We ran r2SCAN+rVV10 with HSE06 band edges on InBr(111) (Cmcm) covered by MoTe2(0001) (P63/mmc) and found that its valence band discontinuity ΔEv (positive if higher in MoTe2) is -0.57 eV and its conduction band discontinuity ΔEc (positive if higher in MoTe2) is -0.67 eV.
We ran r2SCAN+rVV10 with HSE06 band edges on Bi2Te2S(0001) (R-3m) covered by Bi2Al4O9(010) (Pbam) and found that its valence band discontinuity ΔEv (positive if higher in Bi2Al4O9) is -1.00 eV.
We ran r2SCAN+rVV10 with HSE06 band edges on SmSI(0001) (R-3m) covered by BaTiO3(11-20) (R3m) (remark: 4f levels left out) and found that its valence band discontinuity ΔEv (positive if higher in BaTiO3) is -0.34 eV and its conduction band discontinuity ΔEc (positive if higher in BaTiO3) is 0.15 eV.
When SiO2(100) (P41212) covered by CdO(100) (Fm-3m) is calculated with r2SCAN+rVV10 with HSE06 band edges, the valence band discontinuity ΔEv (positive if higher in CdO) is 1.58 eV and the conduction band discontinuity ΔEc (positive if higher in CdO) is -5.10 eV.